A neutral O vacancy (next to 6 Zn) in MgZnO2 (space group R-3m) (32-atom cell, from the pure elements) was studied in WC (remark: doubtful: it includes the strain energy of another functional's geometry), where its E_f equals 5.0 eV.
The (10-10) surface of AuCuSn2 (space group P-3m1) (11.0 Å film) was studied in DFT-PBEsol, where its average nearest-neighbor distance equals 2.643 Å, its z_max − z_min of the slab's atomic positions equals 9.398 Å and its closest atom–atom distance equals 2.612 Å.
Within DFT-PBEsol, a nanosheet of tantalum tungsten sulfide (TaWS4) is found to have a workfunction of 5.9 eV.
A (110) slab of Fe (approximately 14 Å thick, with Cu on the outermost Fe sites) was studied in DFT-PBEsol, where its net spin moment equals 1.6 Bohr magnetons per atom.